First-principles data

Task: estimate the rMS-RPBEl result for PbTa2O6 in P-31m.
Answer: computed band gap 2.9 eV